First-principles data

Crystal; System; Method; Remark; Segregation energy from its most stable site in bulk Ru (negative if bound) (most stable site) [eV]
S at the Σ7 (21-30)[0001] symmetric tilt grain boundary in hcp Ru; 1.64 solute atoms per nm²; DFT-PBEsol; the same calculation in r2SCAN missed its lab check; -2.41